First-principles data

Crystal & Symmetry & System & Theory & Remark & Result \\
\hline
TaVW & No. 74 & - & r2SCAN & - & density 14.31 g/cm³; energy above competing phases 12 meV/atom; cohesive energy 7.01 eV/atom; states at Fermi level 0.44 per eV per atom \\
F$_{4}$LaLi & No. 88 & - & r2SCAN & - & density 4.48 g/cm³; energy above competing phases 43 meV/atom; cohesive energy 5.52 eV/atom \\
Ba3InN & C2/m & - & r2SCAN & without scattering by electrons or spins; metallic, and in good metals electrons carry most of the heat; the lattice part leaves out scattering by electrons, so may be too high & lattice thermal conductivity along a at 300 K by the Boltzmann equation in r2SCAN 0.61 W/(m K); lattice thermal conductivity along b at 300 K by the Boltzmann equation in r2SCAN 0.65 W/(m K); lattice thermal conductivity along c at 300 K by the Boltzmann equation in r2SCAN 2.17 W/(m K); mean lattice thermal conductivity with one isotope of each element at 300 K by the Boltzmann equation in r2SCAN 1.14 W/(m K); lattice thermal conductivity in its best direction at 300 K by the Boltzmann equation in r2SCAN 2.17 W/(m K) \\
Ag$_{5}$MgZn$_{4}$ & No. 123 & - & r2SCAN & - & bulk modulus 97 GPa \\
Al$_{2}$B$_{2}$Co$_{3}$ & No. 65 & - & r2SCAN & - & share of the positive part of the expansion at 300 K that modes with a negative Grüneisen parameter cancel, by r2SCAN 0.00 %; mean linear thermal expansion at 300 K in the full quasi-harmonic approximation by r2SCAN 9.9 10⁻⁶/K; thermal stress on silicon for each kelvin (from the expansion by r2SCAN) 2.81 MPa/K \\
rhodonite (manganese metasilicate) & - & - & r2SCAN+U & without LO-TO splitting & highest zone-center phonon frequency 1130 cm⁻¹ \\
(01$\bar{1}$2) AsBi$_{2}$Se surface & No. 166 & - & r2SCAN+rVV10 & - & surface energy 0.29 J/m² \\
monoclinic gallium(III) sulfide & No. 9 & - & a calculation of effective masses (r2SCAN on HSE06's structure, without spin-orbit coupling) & - & distance from the electrons' edge to the other spin's 0.00 eV; electrons' distance to the next band at their edge 0.54 eV; holes' least distance to the next band, among the states near their edge 0.51 eV; hole mass in the lightest direction 0.65 mₑ; hole mass in the heaviest direction 7.67 mₑ; distance from the holes' edge to the other spin's 0.00 eV \\
kesterite copper zinc germanium sulfide & - & - & HSE06+D3 & - & formation energy -0.58 eV per atom \\
MoRh$_{2}$ & No. 62 & - & G0W0@r2SCAN & - & lifetime of electrons at 2 eV by G0W0 7.0 fs; inelastic mean free path of electrons at 2 eV by G0W0 1.66 nm; inelastic mean free path of electrons at 5 eV by G0W0 1.6 nm; lifetime of holes at 2 eV by G0W0 7.6 fs; inelastic mean free path of holes at 2 eV by G0W0 1.4 nm \\
KMg2Al3Si2O10F2 & C2 & temperature: 300, grain: 20 & r2SCAN & - & lattice thermal conductivity along c at 300 K by the Boltzmann equation in r2SCAN 1.34 W/(m K) \\
Hf$_{5}$N$_{6}$Sc & No. 12 & - & r2SCAN & - & phonon-limited resistivity at 300 K along the best direction in r2SCAN 14.58 μΩ cm \\